| formula | symmetry | theory | remark | lattice parameter a [Å] | b-axis lattice constant [Å] | unit-cell edge length c [Å] | ρ [g/cm^3] | mean distance to the closest neighbouring atom [Å] | distance from oxygen to the closest atom in its first coordination shell [Å] |
|---|---|---|---|---|---|---|---|---|---|
| orthorhombic Ni₃Fe₃O₈ | No. 44 | PBEsol | doubtful | 5.607 | 5.745 | 8.147 | 5.968 | 1.889 | 1.857 |